Simulation summary

MgCu5, film with its surfaces parallel to the (110) planes, about 10 Å thick ({311} on the underlying cubic axes), with Pd for the outermost Cu / DFT-HSE06 / electron work function: 4.51 eV
ZrCo4P2(001) [P4_2/mnm], 3.5 Å film / DFT-PBEsol / electron work function: 4.50 eV
Co3Pd, (0001) film, about 8 Å thick / DFT-r2SCAN / electron work function: 4.92 eV
TaRuCoGa(110) [F-43m], 6.4 Å film / DFT-r2SCAN (remark: doubtful) / electron work function: 4.55 eV
CrMo2CN2 [P-6m2], (11-20) surface, 8.5 Å film / BLYP / electron work function: 3.89 eV
Pt2NiAg, film with its surfaces parallel to the (11-20) planes, about 8 Å thick, with Zn for the outermost Ag / HSE12 (remark: doubtful: the cells may be in different spin or electronic states, so their differences needn't come from the stated change) / electron work function: 4.38 eV
La2Ni3Si2, (001) film, about 12 Å thick (on the ordered crystal's own axes), with Pt for the outermost Ni / DFT-PBEsol / electron work function: 4.29 eV
MgPd5Al4(101) [P4/mmm], 8.9 Å film / DFT-PBEsol / electron work function: 4.25 eV